First-principles data

silicon oxidation by aqueous H<sub>2</sub>SO<sub>5</sub> in the cluster approximation (Si-Si bond of Si(SiH<sub>3</sub>)<sub>2</sub>F-SiH<sub>3</sub>), microsolvated by 3 additional waters, 1 M etchant with its components preassociated, oxidation via a stepwise route by ωB97M-V/SMD//B3LYP-D4 (remark: this method missed its lab check) -> Gibbs energy barrier at 25 °C (largest rise from the reactants or any minimum reached first) 103.1 kJ/mol, log10 of the Eyring rate per bond in s⁻¹ (25 °C, 1 mol/L of preassociated etchant) -5.3
Ni2Si (Pnma), Sn on Si's site by optB86b-vdW on r2SCAN geometries (remark: not checked against measurements) -> solution energy (against bulk Sn and bulk Si) 1.69 eV
a-InGaZnO (In:Ga:Zn = 1:1:2), O atom (bonded to 2 Ga and 1 Zn; 3.11 Å from the defect) at an O vacancy with one H 2.2 Å away (charge -1; as H on metal; the missing O was bonded to 2 Ga and 1 Zn; the metals nearest to the vacant site are Ga at 1.6 Å, Zn at 1.7 Å, Ga at 2.7 Å, Zn at 3.1 Å and Zn at 3.2 Å) by LAK on r2SCAN geometries (remark: such values missed their lab check; a learned potential made the glass; metals trap two of the electrons, and in HSE06 such forms are almost never as stable as charge +1; includes a lasting rearrangement of the glass) -> quadrupole coupling C_Q of ¹⁷O 3.86 MHz
clean GaAs(110) surface, C atom (bonded to H and 2 C, and to Ga of the surface) of intact adsorbed Pt(MeCp)Me3, adsorbed at a surface density of 0.74 × 10¹⁴ per cm² by HSE06 ΔSCF on r2SCAN+rVV10 geometries (remark: its lab check passed, but had no case like this; partly dissociated, with a bond stretched by over 18%) -> core-level C 1s binding energy (from the vacuum level of the adsorbate-free surface, calibrated to one measured line) 288.97 eV
substitutional Ga on an Hf site near the amorphous HfO<sub>2</sub>/amorphous InGa<sub>3</sub>Zn<sub>2</sub>O<sub>8</sub> interface, a-HfO<sub>2</sub> side, 1.9 Å from interface 1, site with 6 O nearest neighbors by HSE06 (remark: one site in one model; shallow levels aren't counted) -> stable charge with the Fermi level at the VBM of amorphous InGa3Zn2O8 1 e, stable charge with the Fermi level at the CBM of amorphous InGa3Zn2O8 -1 e
α-cristobalite SiO<sub>2</sub>(101) surface with 4.9 single silanol groups per nm², loss peak (mostly the O-H stretch of OH bonded to Hf; the higher in wavenumber of 2 such) in the infrared difference spectrum (after less before, reacting groups only, field normal to the surface, 20 cm-1 line width) of the step Hf-O-H* + Zr(NMe2)4 → Hf-O-Zr(NMe2)3* + HNMe2 (earlier: HfCl4 binds at O-H and loses Cl as HCl, then H2O replaces the grafted group's Cl with OH, releasing HCl (three times)), simulation cell of 1.6 nm² by r2SCAN+rVV10 (remark: such values missed their lab check in r2SCAN+rVV10; the product may have lower forms) -> harmonic wavenumber 3928 cm-1
rutile GeO<sub>2</sub>:Si (P42/mnm) with Si_Ge on 2.08% of Ge sites, 7.5×10²⁰ cm⁻³, periodic dopants in charge state q = 0, undoped lattice parameters from r2SCAN, w/o SOC by TASK on r2SCAN geometries (remark: not checked against measurements) -> number of free carriers per dopant in the host's bands 0.00
single nickel atom on the (0001) face of zinc by transition-state theory on r2SCAN+rVV10 (remark: this method missed its lab check on barriers; the adatom is partly embedded, or the surface buckles under it; the prefactor is assumed, and may be tenfold off; only a scale, as the barrier is under 3 kT) -> rate per path of hopping in the easiest direction (25 °C) 2.1e+12 s⁻¹, rate per path of hopping in the easiest direction (100 °C) 3.3e+12 s⁻¹, rate per path of hopping in the easiest direction (250 °C) 5.9e+12 s⁻¹, rate per path of hopping in the easiest direction (400 °C) 8.7e+12 s⁻¹
gas-phase proton-transfer reaction Mo(OH)<sub>2</sub>Cl<sub>3</sub> + H<sub>2</sub>O → Mo(OH)<sub>3</sub>Cl<sub>2</sub> + HCl by ωB97X-D3(BJ) -> activation entropy at 298 K and 1 bar (from separated reactants, doublet path) -161.1 J/(mol K), zero-point contribution to the activation enthalpy (from separated reactants, doublet path) -0.5 kJ/mol
N on O's site with added H near the interface of amorphous Al2O3 on β-Ga2O3(-201), 3.3 Å on the β-Ga<sub>2</sub>O<sub>3</sub> side of interface 1 by r²SCAN (remark: one site in one model; a metastable level in HSE06; the passivant doesn't stay bonded at the defect; the same calculation in HSE06 missed its lab check) -> transition level above valence band of β-Ga2O3 (+2/+1) 0.59 eV
Ag_Ta substitutional defect in amorphous Ta<sub>50</sub>N<sub>32</sub>O<sub>18</sub>, unweighted average over sites by PBEsol on r2SCAN geometries (remark: not checked against measurements; a learned potential made the glass; some hops differ from the host atom's; only 2 sites gave a value; sites were chosen for an easy hop of the host's atom) -> binding energy to a neighbouring Ta vacancy (positive if they attract) -0.04 eV
ferroelectric orthorhombic HfO<sub>2</sub>, La atom occupying a Hf lattice site (LaHf), charge 0, spin 1/2, about C1 symmetry, nucleus: O with 1 O at 2.08 Å, 2 Hf at 2.09 to 2.10 Å and 1 La at 2.32 Å, with the most spin by DD-PBE0 on HSE06 geometries (remark: a lower, rearranged state exists; the electron may be partly the host's own) -> isotropic ¹⁷O hyperfine coupling a -53.7 MHz, axial ¹⁷O hyperfine coupling b (A∥ = a + 2b) -85.7 MHz, quadrupole coupling eQVzz/h of ¹⁷O -8.83 MHz, net spin on the atom (in its Voronoi cell) 0.518 electrons
amorphous oxide of In and Zn in the atomic ratio 1:5, Zn atom (neighbours O at 1.90, 1.93 and 2.01 Å; H at 1.82 Å; nearest metal Zn at 2.85 Å; 1.82 Å from the defect) at an O vacancy holding one H (charge +1; as H on metal; the missing O was bonded to 2 In and 2 Zn; nearest metals Zn at 2.0 Å, In at 2.2 Å, Zn at 2.3 Å, In at 2.4 Å and In at 2.8 Å) by LAK on r2SCAN geometries (remark: such values missed their lab check; a learned potential made the glass) -> quadrupole coupling C_Q of ⁶⁷Zn -26.1 MHz, field-gradient asymmetry η 0.48
hydroxylated wurtzite ZnO(10-10), with 3.0 terminal OH, 3.0 bridging OH and 3.0 H2O per nm², O atom (in C2H3O2; bonded to C, and to Zn of the surface) of reacted acetic acid (split into C2H3O2 (on Zn) and H (on O)), coverage 0.75 per nm² by r2SCAN+rVV10 (remark: other products may be lower) -> bond length O-C 1.27 Å, bond length O-Zn (to the surface) 2.20 Å, height above the adsorbate-free surface's top heavy atom 0.1 Å
aqueous cleavage of the Si-N bond of Si(OSiH3)3-NHSiH3 (a cluster model of silicon oxynitride) by HO2⁻ (keeping its O-O bond), 3 additional explicit H₂O, etchant at 1 mol L⁻¹, associative reaction path by PBE0-D3(BJ)/SMD//B3LYP-D4 (remark: this method missed its lab check; the change with temperature is unreliable; ωB97M-V's Si-N barriers are far below those from measured etch rates) -> log10 of the Eyring rate per bond in s⁻¹ (80 °C, 1 mol/L of etchant) 5.7
GaN, technetium incorporated on the gallium sublattice, net charge +1, electron spin 1/2, roughly Cs local symmetry by PBEsol on HSE06 geometries -> net spin on all the Ga atoms 0.08 electrons, net spin on all the N atoms 0.20 electrons, net spin on all the Tc atoms 0.71 electrons
RuTi (Pm-3m), Ge diffusing by the vacancy mechanism, replacing ruthenium, with a ruthenium-site vacancy as its partner by RPBE on r2SCAN geometries (remark: the same calculation in r2SCAN missed its lab check; an upper bound) -> activation energy of diffusion at a fixed vacancy concentration 3.75 eV
amorphous Ga-Zn oxide (Ga:Zn = 1:1), O atom (bonded to 2 Ga and 1 Zn; 3.68 Å from the defect) at an O vacancy (charge 0; the missing O was bonded to 2 Ga and 1 Zn; nearest metals Ga at 1.7 Å, Zn at 1.9 Å, Ga at 2.9 Å, Ga at 3.0 Å and Ga at 3.6 Å) by LAK on r2SCAN geometries (remark: such values missed their lab check; a learned potential made the glass; includes a lasting rearrangement of the glass) -> quadrupole coupling C_Q of ¹⁷O 5.49 MHz
hafnon (HfSiO<sub>4</sub>), P–vacancy complex (PSi–VO), charge 0, spin 1/2, about Cs symmetry, nucleus: Hf with 7 O at 2.11 to 2.26 Å, with the most spin by PBEsol on HSE06 geometries (remark: this charge is never the stable one) -> net spin on the atom (in its Voronoi cell) 0.319 electrons
bare Cu(110), ordered monolayer of the phosphonic acid C18H39O3P (R-PO(OH)2 → RPO3H* + ½ H2, R = octadecyl), 3.19 molecules per nm², 2 per cell by r2SCAN+rVV10 on rev-vdW-DF2 geometries (remark: this kind of calculation missed its lab check; such changes were mostly too negative; a thicker slab binds a little more weakly) -> change in work function on coating -1.04 eV
a-Hf<sub>2</sub>Si<sub>2</sub>O<sub>5</sub>N<sub>2</sub>, reaction Si-O + HBr → Si-Br + H-O of one molecule with one Si-O bond, representative scissile bond of 1.67 Å, attacked Si center bearing 2 O and 2 N, departing O 2-fold coordinated by Si with a bond angle of 129° by r2SCAN+rVV10 (remark: not checked against measurements; a learned potential made the glass; other bonds change too; the search is unsure in glasses with a metal) -> energy of the molecule beside the bond before it reacts (relative to the free gas and the empty glass) 1.93 eV
TiSi<sub>2</sub> (Cmcm), Ag diffusing by the vacancy mechanism, replacing silicon, paired with a silicon vacancy, axes a < c < b, rich limits from the pure elements or spontaneous vacancy formation, competing compounds not considered by r²SCAN (remark: this method missed its lab check; diffusion in real samples may be far faster) -> activation energy of diffusion with equilibrium vacancies (Ti-rich) 1.04 eV, activation energy of diffusion with equilibrium vacancies (Si-rich) 1.75 eV
β-Si3N4 (P63/m), Sc on Si's site, charge 0, spin 1/2, about Cs symmetry, nucleus: Si with 4 N at 1.73 to 1.75 Å, 3.33 Å from the atom with the most spin, mean of 4 alike by r2SCAN on HSE06 geometries -> net spin on the atom (in its Voronoi cell) 0.000 electrons
amorphous oxide of In and Zn in the atomic ratio 1:2, O atom (bonded to 1 In and 3 Zn; 3.59 Å from the defect) at an O vacancy (charge +2; the missing O was bonded to 1 In and 3 Zn; nearest metals Zn at 1.8 Å, In at 2.5 Å, Zn at 2.5 Å, Zn at 2.6 Å and In at 3.3 Å) by LAK on r2SCAN geometries (remark: such values missed their lab check; a learned potential made the glass; includes a lasting rearrangement of the glass) -> quadrupole coupling C_Q of ¹⁷O 1.78 MHz